Simulation summary

O vacancy whose neighbors include 2 N in place of 2 O, near the interface of a-HfO2 on a-In2O3, 2.0 Å into the amorphous HfO2 from interface 1; HISS (remark: one site in one model; a lower structure may be missing; a nearby site is lower; a lower state of another sort isn't counted; includes a wider rearrangement of the stack; an unsure charge correction; not checked against measurements); passivation reaction energy (negative if exothermic) exchanging atoms with N2 molecules and O2 molecules, Fermi level at mid-gap of amorphous In2O3 7.41 eV
low-density amorphous InGaZnO4 (5.53 g/cm³), Ga atom (neighbours O at 1.80, 1.84 and 1.87 Å; H at 1.72 Å; nearest metal In at 3.15 Å; 1.72 Å from the defect) at an O vacancy holding one H (charge -1; as H on metal; the missing O was bonded to 2 In, 1 Ga and 1 Zn; nearest metals Zn at 1.9 Å, Ga at 2.0 Å, In at 2.6 Å, In at 2.8 Å and Ga at 3.2 Å); r2SCAN (remark: such values missed their lab check; a learned potential made the glass; metals trap two of the electrons, and in HSE06 such forms are almost never as stable as charge +1); ⁷¹Ga C_Q -23.7 MHz; quadrupole asymmetry parameter η 0.63
(0001) surface of wurtzite CoO bearing 5.7 bridging OH groups per square nanometre, representing cobalt native oxide, reaction C5H7O2* + H2 → Hacac + H* at a full inhibitor layer of acetylacetone (enol) (bound by Hacac + OH* → C5H7O2* + H2O; 2.8 per nm²), 1.40 nm² cell, gas at 10 Pa; transition-state theory on rev-vdW-DF2//r²SCAN+rVV10 (remark: r2SCAN+rVV10 missed its lab check on layers' densities and losses; a higher saddle may lie on the way; this method nearly closes the oxide's gap); Arrhenius activation energy referenced to the adsorbed state at 250 °C 1.14 eV; log10 of the rate constant from the adsorbed state in s⁻¹ at 250 °C 0.8; log10(k_rev/s⁻¹) at 250 °C 11.7; log10 of the reaction probability per impingement at T = 250 °C -12.6
beta-Si3N4 in P63/m, Hf on Si's site, net spin 1 μB at charge -1 and 0 μB at charge -2; DD-r²SCAN + one-dimensional multiphonon theory with HSE06 coupling (remark: such values missed their lab check badly, and real capture can be far faster); direct multiphonon electron capture cross-section at room temperature, charge state -1 1.1e-16 cm²
gaseous Ir(acac)(C2H4), name: (acetylacetonato)(ethylene)iridium; ωB97M-V//ωB97X-D3(BJ); energy change on structural relaxation of the cation after vertical ionization -0.10 eV; change in anion energy upon geometry optimization from the neutral structure -0.58 eV
A-lanthanum oxide, vacancy on the La sublattice complexed with a substitutional N impurity at the O site, charge +1, spin 1/2, on the O site with 4 La at a mean 2.39 Å, about C1 symmetry, nucleus: O with 1 N at 1.37 Å and 3 La at 2.55 to 2.58 Å, 1.37 Å from the atom with the most spin; DD-PBE0 on HSE06 geometries; ¹⁷O isotropic hyperfine coupling constant -13.8 MHz; anisotropic part b of the ¹⁷O hyperfine interaction (A∥ = a_iso + 2b) -24.8 MHz; nuclear quadrupole coupling constant of ¹⁷O -11.3 MHz; net unpaired spin inside the atomic Voronoi polyhedron 0.135 electrons
amorphous ternary oxide containing indium and gallium in a mole ratio of 1 to 1, O atom (neighbours Ga at 1.86 Å (which has 4 O), Ga at 1.90 Å (4 O), Ga at 1.92 Å (4 O); 2.61 Å from the defect) at an O vacancy (charge 0; the missing O was bonded to 2 In and 1 Ga; nearest metals In at 1.6 Å, In at 1.8 Å, Ga at 2.2 Å, Ga at 3.6 Å and Ga at 3.7 Å); r²SCAN with half a core hole (remark: such values missed their lab check; a learned potential made the glass); O K-edge absorption onset shift relative to the same atom without the defect -0.01 eV; O K-edge XAS spectral centroid relative to that of the same atom in the absence of the defect -0.22 eV
an O vacancy with added H near the interface of amorphous Al2O3 on bixbyite In2O3(001), 7.3 Å into the bixbyite In2O3 from interface 1; HSE06 (remark: one site in one model; the passivant doesn't stay bonded at the defect; its depth differs with its charge); integrated spin density in charge state +3 0.00 μB; shortest bond length of the H atom, to O, charge state +3 1.002 angstrom; IAO-based partial atomic charge on H at total charge +3 0.37 e
single Ag_Ir defect on a site 4.6 Å under the stepped (211) surface of Ir; BEEF-vdW on rescaled rev-vdW-DF2 geometries (remark: the same calculation in rev-vdW-DF2 missed its lab check on pure metals); E_sub (Ag replacing Ir, solid Ag and Ir as references) 1.64 eV
isolated GaN(10-10) slab of 6 cation planes built from the P6_3mc wurtzite phase, 2×1 cell, with 3 HF taken up on each face per 33 Å² cell; r²SCAN+rVV10 (remark: not checked against measurements); average bond length of surface F bonded to 1 cation 1.79 angstrom; average net Bader charge of F with 1 cation neighbor at the surface -0.74 e; average net Bader charge of surface FH not coordinated to any cation -0.01 e; mean surface M–(μ_4-N) bond distance 1.94 angstrom; mean Bader charge q_B of μ_4-N at the surface -1.62 e; mean surface M–(μ_3-NH) distance 1.94 angstrom
antipolar orthorhombic (Pbca) ZrO2 with Y on 6.25% of the cation sites and F on 3.12% of the anion sites, stress-free, one quasi-random Zr30Y2O62F2 cell; r2SCAN (remark: not checked against measurements); short lattice constant of the pseudocubic cell 5.062 angstrom; intermediate edge length of the pseudocubic cell 5.123 angstrom; long-axis lattice parameter of the pseudocubic cell 5.285 angstrom
Si(111):H with one H per top Si, etch step (*Si)GeBr3 + Br(g) → *Si• + GeBr4(g) (Br• breaking the last Ge-Si back bond, from the Ge side), 1.15 nm² cell; RPBE//r²SCAN+rVV10 (remark: not checked against measurements; without the halogen atom's spin-orbit coupling); energy of adsorption before the reaction step (negative if bound) -0.17 eV; reaction energy from the separated reactants to the separated products -1.08 eV; final-state energy before desorption, relative to the separated reactants -0.82 eV
amorphous In-Ga-Zn oxide (In:Ga:Zn = 5:1:3), O atom (neighbours In at 2.12 Å (which has 6 O), In at 2.14 Å (6 O), In at 2.20 Å (5 O), In at 2.25 Å (6 O); 2.53 Å from the defect) at interstitial H (charge -1; as H on metal; nearest metals In at 1.9 Å, In at 1.9 Å, In at 2.5 Å, In at 2.8 Å and Zn at 3.3 Å); r2SCAN (remark: not checked against measurements; a learned potential made the glass; usually not the lowest form at this charge; without the cell's charged background, about 0.2 eV higher per unit of positive charge; with the core hole its sign may differ); ΔE_B(O 1s, initial state) with respect to the pristine-film O average -0.69 eV; initial-state ΔBE(O 1s) vs. the same atom without the defect -0.45 eV
the gas-phase dissociation ZrCl4(NH3) → ZrCl3(NH3) + Cl; r²SCAN-D4//ωB97X-D3(BJ) (remark: not checked against measurements); ΔE_diss(0 K) 4.82 eV
amorphous Al2O3 with 7.2 OH per 100 Å² of surface, reaction O-H* + MoO2Br2 → O-MoO2Br* + HBr, 1.11 nm² cell, gas at 10 Pa; transition-state theory on r²SCAN+rVV10 (remark: this method missed its lab check on sticking probabilities; one patch of a glass that a learned potential made; other bonds change too; the slab has a lower form); log10(k_rev/s⁻¹) at 250 °C 8.7; log10 of the reaction probability per impingement at T = 250 °C 0.0
adatom of hydrogen on the (10-10)-oriented ruthenium surface, 1.4 H atoms/nm², most stable site; RPBE on rescaled rev-vdW-DF2 geometries (remark: the same calculation in rev-vdW-DF2 missed its lab check on pure metals); H binding energy on the surface relative to half a gas-phase H2 molecule (negative if exothermic) -0.43 eV
normal spinel magnesium aluminate, substitutional La impurity at the Al site, with the pure elements as reservoirs; r²SCAN with HSE06 band edges (remark: not converged with the cell's size; not checked against measurements); defect formation energy E^f for a mid-gap Fermi level 3.24 eV; thermodynamically stable charge state at E_F = E_VBM + E_g/2 0.00 e
NH3* → NH2* + H* on Mo(110) precovered with 3.6 Br/nm², 1.12 nm² cell; optB88-vdW//rev-vdW-DF2 (remark: not checked against measurements); Δ_rE for separately adsorbed species -0.77 eV
bimolecular gas-phase O-transfer step from RhCl(PF3) + N2O to RhOCl(PF3) + N2; PW6B95-D3(BJ)//ωB97X-D3(BJ) (remark: the same calculation in ωB97M-V missed its lab check on transition metals' reaction enthalpies); reaction enthalpy ΔH_r (298 K) -141.9 kJ mol⁻¹
Be–Br pair (neutral atoms, isolated), lowest electronic state found, positive if the Br end is positive; scalar-relativistic r²SCAN; μ(R = 0.8 Å) 1.99 D; μ(R = 0.9 Å) 1.92 D; μ(R = 1 Å) 1.74 D; μ(R = 1.1 Å) 1.66 D; μ(R = 1.2 Å) 1.58 D; μ(R = 1.3 Å) 1.45 D
clean Rh(111), C atom (bonded to 2 O and C) of intact adsorbed EtCOOH, coverage 1.01 per nm²; RPBE ΔSCF on r²SCAN+rVV10 geometries (remark: its lab check passed, but had no case like this); C 1s core-level binding energy relative to E_F (calibrated against one experimental peak) 287.38 eV
pseudomorphic Ru film on Os(0001); PBEsol (remark: the same calculation in r2SCAN+rVV10 missed its lab check on wetting); energy change per atom on transferring metal from its unstrained bulk to monolayer 1 (negative when it wets) -0.14 eV; ΔE per atom for adding monolayer 2 from unstrained bulk metal 0.03 eV; ΔE per atom for adding monolayer 3 from unstrained bulk metal -0.01 eV; Δγ for the first monolayer, bulk-metal reference -0.36 J/m^2; average energy per atom to desorb the whole first monolayer as free atoms 7.91 eV; subsurface burial energy of the first monolayer, per atom (negative if burial is favored) 0.14 eV
amorphous ternary oxide containing indium and zinc in a mole ratio of 1 to 3, Zn atom (bonded to 4 O at 1.92 to 1.99 Å), defect-free, quenched sample 3; r2SCAN (remark: such values missed their lab check; a learned potential made the glass); C_Q(⁶⁷Zn) -14.8 MHz; quadrupole asymmetry parameter η 0.79
ruthenium aluminide (RuAl) in Pm-3m, #221, step along [011] on the Al-terminated (100) surface, unreconstructed, one layer high, from the vicinal (3 -1 1) surface with terraces 6.3 Å wide, second lowest-energy edge termination in PBEsol at midway chemical potentials, whose least coordinated atom is Al with 4 neighbours, with 1 more Al atom per period than the crystal and its terraces would have; PBEsol; relaxation-induced lowering of the step energy E_step per repeat unit along the edge -91 meV; total coordination deficit per step period relative to the terraces (r_cut = 3.09 Å) 12; step-edge repeat length 4.21 angstrom; height difference between adjacent terraces 2.98 angstrom